Computed values

MnPt (platinum manganese) [P4/mmm, tetragonal], transition: Néel by PBE linear response → Curie-Weiss temperature from linear response -901 K, spin-wave bandwidth (linear response) 230 meV, magnon velocity vm calculated by the linear-response method 51.6 km s⁻¹
Ra2TiPoO6 [I4mm] by r2SCANh → mean atomic volume 15.5 A^3/atom
Sr₂ThO₄ [I4/mmm, tetragonal] by r2SCAN+rVV10 → mean atomic volume 18.8 A^3/atom
TaOsIr2 [P4/mmm] by PBE → ρ 20.78 g/cc, energy above the lowest-energy combination of other phases -12 meV/atom, E_coh 8.32 eV per atom, DOS at the Fermi level 0.60 per eV per atom
YMn₆GaGe₅ [P-6m2, hexagonal], double counting: fixed, kelvin: 600 by PBEsol+DMFT at 600 K with a fixed double counting → spectral weight on magnetic ions normalised to the total at the poorer edge of the DMFT energy gap, assigned 0 if there is no gap or a broad band sets it 0.0 %
IrAsBr [P-3m1, trigonal] by HSE06 → calculated E_gap 1.92 eV
Sr2ZnH6 [Fm-3m] by HSE06 → calculated smallest direct gap 2.29 eV
tetragonal barium peroxide [I4/mmm, tetragonal] by r2SCAN+rVV10 → modulus of rigidity (G) 42 GPa, Young's modulus E 107 GPa
UNpTiO₆ [Pc, monoclinic] by r2SCAN (remark: the magnetic order is undecided) → total magnetic moment per atom 0.56 μB/atom
BiFeO₃ (BFO) [Pbam, orthorhombic] by PBE+U → E_form -1.55 eV per atom
Sc₂TeO₆ (scandium tellurate) [P4₂/mnm, tetragonal] by r2SCAN → mean atomic volume 11.8 A^3/atom
CoRhIn₂ [P4/mmm, tetragonal] by PBE → total magnetic moment per atom 0.00 μB/atom
Sm2(CN2)3 [C2/m] by r2SCAN (remark: 4f moments left out) → total magnetic moment per atom 0.00 μB/atom
CsAgHfF6 [P3m1] by r2SCAN → ρ 5.51 g/cc, E_coh 4.87 eV per atom
Rb₂FeCl₄ [I4/mmm, tetragonal] by r2SCAN+U+rVV10 fit to orders → width of the magnon spectrum from mapping the energies of magnetic orders onto a spin model 21 meV, θCW (fit to energies of magnetic configurations) -174 K, spin-wave velocity vsw from exchange constants fitted to different magnetic orders 11.2 km s⁻¹
Ni₅Al₃Si₂ [P4/mmm, tetragonal] by PBE → bulk modulus K 169 GPa
ZrRuSb [F-43m] by r2SCAN → bulk modulus K 148 GPa
alpha-tungsten hexachloride by r2SCAN → ρ 3.41 g/cc, energy above the lowest-energy combination of other phases -138 meV/atom, E_coh 3.31 eV per atom; vs measured: density = 3.52 g/cm³ (rhombohedral, 298 K)
LiCrO2 [Cmc21] by r2SCAN+U → calculated smallest direct gap 3.15 eV
Ca₂Ir₃Pt₃B₄ [P6/mmm, hexagonal] by r2SCAN → bulk modulus K 221 GPa
LiVO(PO₄) (lithium vanadium oxyphosphate) [P1, triclinic] by r2SCAN+U+rVV10 → E_form -2.56 eV per atom
Lu2ZnGeO6 [P21/c] by r2SCAN → E_form -2.81 eV per atom
antiperovskite Mn3HgN [Pm-3m], double counting: fixed, kelvin: 600 by PBEsol+DMFT at 600 K with a fixed double counting → spectral weight on magnetic ions normalised to the total at the poorer edge of the DMFT energy gap, assigned 0 if there is no gap or a broad band sets it 0.0 %
Al₂SnSe₄ [Cccm, orthorhombic] by r2SCAN+rVV10 → calculated E_gap 2.00 eV